Formula	Symmetry	Method	Result
LiMgAgTe2	I-4m2	r2SCAN meta-GGA	directionally averaged hole effective mass (harmonic mean) 0.505 m_e
ScAl3O6	P-6m2	SevenNet-l3i5 (machine-learned potential)	Hill-averaged shear modulus GH 40.28 GPa; Hill Young's modulus EH 113.3 GPa; elastic modulus C11 292.4 GPa; elastic modulus C12 273.9 GPa; elastic modulus C13 100.8 GPa; elastic modulus C33 305.1 GPa